Calculated properties

| Crystal | Symmetry | System | Functional | Remark | Substitution energy [eV] |
|---|---|---|---|---|---|
| Cu | C2/m | Pd substituting for Cu (site 1 of 2), 1 in 27 | DFT-r2SCAN | - | -0.37 |
| Ca2SnO4 | Pbam | Na substituting for Ca, 1 in 8 | DFT-PBEsol | - | 4.91 |
| Ta<sub>2</sub>AlC MAX phase | P6<sub>3</sub>/mmc | In replacing Ta (InTa), 1/16 substitution | vdW-DF-cx | doubtful: it includes the strain energy of another functional's geometry | 3.63 |
| In6AlP6As | P1 | S substituting for P (site 4 of 6), 1 in 12 | SevenNet-l3i5 (machine-learned potential) | - | -0.46 |
| triclinic CuZn<sub>3</sub>InS<sub>5</sub> | P1 | Ga replacing In (GaIn) (site 1 of 2), 1/4 substitution | r2SCAN+D3(BJ)-ATM | - | -0.22 |
| AgAl3As2Te2 | P-4m2 | Se substituting for Te, 1 in 8 | DFT-HSE06 | doubtful: it includes the strain energy of another functional's geometry | -0.58 |
| orthorhombic PdNi<sub>2</sub>B | Cmcm | C replacing B (CB), 1/6 substitution | DFT-r2SCAN | - | 1.74 |
| orthorhombic Ga<sub>6</sub>AlSb<sub>7</sub> | Imm2 | Zn replacing Ga (ZnGa) (site 2 of 3), 1/12 substitution | DFT-r2SCAN | - | 0.45 |